Simulation summary

Formula  Symmetry  Method  Longitudinal sound speed in the polycrystalline material [km s⁻¹]  Polycrystalline transverse sound velocity [km s⁻¹]  Debye temperature from elastic wave velocities [K]
spinel FeIn₂S₄  -  PET-OMat-S (machine-learned potential)  4.903  2.573  307.1
zinc-blende SiGe  F4̄3m  LDA  6.402  3.830  457.8